Computed values

Task: estimate the PBEsol+D3(BJ) result for trigonal MgCdSTe [P3m1, No. 156] (-0.5% uniaxial strain along [0001]).
Answer: energy relative to the unstrained cell 0.106 meV/atom and uniaxial stress, positive in tension -0.242 GPa